Formula; System; Functional; Remark; Result
gaseous PHEt; name: ethylhydridophosphorus; PBE0-D3(BJ)//ωB97X-D3(BJ); not checked against measurements; "IP_vert 8.81 eV; adiabatic IP (cation undergoes rearrangement) 7.92 eV; VEA 0.74 eV; AEA 0.87 eV; E(neutral) − E(anion) at the anion's equilibrium geometry 0.88 eV"
a Si dangling bond (backed by three Si) near the interface of SiO2 on Si0.75Ge0.25(001) strained to Si; 0.8 Å into the Si0.75Ge0.25 from interface 2, total charge 0, reaction: Si-H + HF → Si-F + H2; HISS; "one path at one site in one model; not checked against measurements"; "forward activation energy 1.66 eV; Ea,rev 1.95 eV; reaction energy -0.29 eV"
substrate-free ZrO2 film with a thickness of 6 cation layers, cut parallel to the (001) plane of the polar Pca21 crystal; polar c axis, Cl⁻ adsorption on the positive face and H⁺ adsorption on the negative face, 1 of each per 27 Å² surface cell; HSE06 on r2SCAN+rVV10 geometries; "not checked against measurements; sensitive to the arrangement of H; the k-mesh can miss a band edge"; "EA (bulk band edge, positive polar face) 2.38 eV; electron affinity of the P− face measured from the bulk EC 2.05 eV"
decomposition of surface-bound CH3CCH2 to surface-bound CH3CCH and hydrogen adatom on Mo(110); -; rev-vdW-DF2; not checked against measurements; ΔrE for separately adsorbed species -1.18 eV